r²SCAN+rVV10 run on RhFeO₃ (R-3, rhombohedral) finished: largest atomic moment = 3.80 μB, magnetisation = 0.00 T, lead of parallel spins over the best other order = -152.9 meV per magnetic atom
DFT-r2SCAN run on Ti₂Fe₃Mg₃O₁₂ (P1, triclinic) finished: largest atomic moment = 3.74 μB, magnetisation = 0.69 T
DFT-r2SCAN run on Li2Mn2GaTe5 (P1) finished: largest atomic moment = 4.25 μB, magnetisation = 0.34 T, size of the spin polarisation at Fermi level = 100 %, lead of parallel spins over the best other order = 31 meV per magnetic atom
DFT-r2SCAN run on TiFe₂Sr₃O₉ (P4/mmm, tetragonal) (remark: the magnetic order is undecided) finished: largest atomic moment = 3.22 μB, magnetisation = 0.54 T, size of the spin polarisation at Fermi level = 59 %, lead of parallel spins over the best other order = 2 meV per magnetic atom
r²SCAN+U run on Co₂Ba₂O₅ (Ama2, orthorhombic) finished: largest atomic moment = 2.71 μB, magnetisation = 0.00 T, lead of parallel spins over the best other order = -97 meV per magnetic atom
DFT-r2SCAN run on TiNiLi₂O₄ (Imma, orthorhombic) finished: largest atomic moment = 1.55 μB, magnetisation = 0.00 T, lead of parallel spins over the best other order = -198 meV per magnetic atom
r²SCAN+U run on ordered KW₀.₅Mo₀.₅O₃ (C2/m, monoclinic) finished: largest atomic moment = 1.61 μB, magnetisation = 0.09 T, lead of parallel spins over the best other order = 74.2 meV per magnetic atom
DFT-r2SCAN run on Cu₂Li₃SbO₆ (C2/m, monoclinic) finished: largest atomic moment = 0.66 μB, magnetisation = 0.00 T, lead of parallel spins over the best other order = -2 meV per magnetic atom
DFT-r2SCAN run on CoTeSe (P2/m, monoclinic) finished: largest atomic moment = 1.23 μB, magnetisation = 0.19 T, size of the spin polarisation at Fermi level = 88 %, lead of parallel spins over the best other order = 52 meV per magnetic atom
r²SCAN+U run on OsAlMn₂O₆ (P2₁/c, monoclinic) finished: largest atomic moment = 4.14 μB, magnetisation = 0.82 T, lead of parallel spins over the best other order = -115 meV per magnetic atom
DFT-r2SCAN run on ReMn₂O₇ (R-3m, rhombohedral) finished: largest atomic moment = 3.99 μB, magnetisation = 0.00 T, lead of parallel spins over the best other order = -8 meV per magnetic atom
r²SCAN+U+rVV10 run on FePdOCl3 (Cm) finished: largest atomic moment = 3.59 μB, magnetisation = 0.00 T, lead of parallel spins over the best other order = -225.3 meV per magnetic atom
DFT-r2SCAN run on EuPdZn (Pnma) finished: largest atomic moment = 6.79 μB, magnetisation = 1.31 T, size of the spin polarisation at Fermi level = 41 %, lead of parallel spins over the best other order = 7 meV per magnetic atom
DFT-r2SCAN run on Ru₂LaBaO₆ (Cmmm, orthorhombic) (remark: the magnetic order is undecided) finished: largest atomic moment = 0.85 μB, magnetisation = 0.28 T, size of the spin polarisation at Fermi level = 97 %, lead of parallel spins over the best other order = 4 meV per magnetic atom
DFT-r2SCAN run on URbF₄ (P2₁/m, monoclinic) finished: largest atomic moment = 2.44 μB, magnetisation = 0.00 T, lead of parallel spins over the best other order = -5 meV per magnetic atom
DFT-PBE run on Cr₂CdTe₄ (Fd-3m, cubic) finished: largest atomic moment = 3.02 μB, magnetisation = 0.35 T, size of the spin polarisation at Fermi level = 65 %, lead of parallel spins over the best other order = 22 meV per magnetic atom
DFT-PBEsol run on VNa₂SiO₅ (P4/nmm, tetragonal) (remark: the magnetic order is undecided) finished: largest atomic moment = 0.67 μB, magnetisation = 0.11 T, lead of parallel spins over the best other order = 0.0 meV per magnetic atom
DFT-r2SCAN run on RbFeO4(CO)2 (P-421m) (remark: the magnetic order is undecided) finished: largest atomic moment = 0.67 μB, magnetisation = 0.06 T, lead of parallel spins over the best other order = -3 meV per magnetic atom
r²SCAN+U run on WV₂Fe₃O₁₂ (Cc, monoclinic) finished: largest atomic moment = 3.92 μB, magnetisation = 0.00 T, lead of parallel spins over the best other order = -87 meV per magnetic atom
r²SCAN+rVV10 run on Cr₅O₉Cl₆ (R3, rhombohedral) finished: largest atomic moment = 2.25 μB, magnetisation = 0.00 T, lead of parallel spins over the best other order = -18 meV per magnetic atom
r²SCAN+U run on FeMgK₂F₆ (Immm, orthorhombic) (remark: the magnetic order is undecided) finished: largest atomic moment = 3.49 μB, magnetisation = 0.00 T, lead of parallel spins over the best other order = 0.0 meV per magnetic atom
DFT-r2SCAN run on MnLiN (F-43m, cubic) finished: largest atomic moment = 3.74 μB, magnetisation = 0.00 T, lead of parallel spins over the best other order = -404 meV per magnetic atom
r²SCAN+rVV10 run on Ta₂ZrCo₃Te₄ (P3m1, trigonal) finished: largest atomic moment = 1.04 μB, magnetisation = 0.00 T, lead of parallel spins over the best other order = -12 meV per magnetic atom
r²SCAN+U run on FeCaF₆ (P4₂/mcm, tetragonal) finished: largest atomic moment = 3.25 μB, magnetisation = 0.00 T, lead of parallel spins over the best other order = -2 meV per magnetic atom